surface-fluorinated (-111)-oriented monoclinic HfO2 (fluorine areal density 18.3 nm⁻²), surface Hf atom (bonded to 3 O and 4 F, and to F of the adsorbate; 2.0 Å below the adsorbate-free surface's top heavy atom) beside reacted SF4 (split into F3S (with no bond to the surface) and F (on Hf)), coverage 0.76 per nm² by r²SCAN on r²SCAN+rVV10 geometries (remark: the surface is metastable, as it has a lower form; other products may be lower) -> ground-state Bader charge of Hf 2.75 e, Bader charge of Hf with the core hole (hole charge included) 2.94 e